{"formula": "InGaZnO4 with an amorphous structure", "case": "O atom (bonded to 1 In, 1 Ga and 2 Zn; 3.93 Å from the defect) at an O vacancy (charge 0; the missing O was bonded to 1 In and 2 Ga; nearest metals Ga at 1.9 Å, In at 2.2 Å, Ga at 3.0 Å, In at 3.0 Å and Zn at 3.5 Å)", "xc": "HSE06 on r2SCAN geometries", "remark": "such values missed their lab check; a learned potential made the glass; includes a lasting rearrangement of the glass", "C_Q (e²qQ/h) of ¹⁷O [MHz]": -2.33}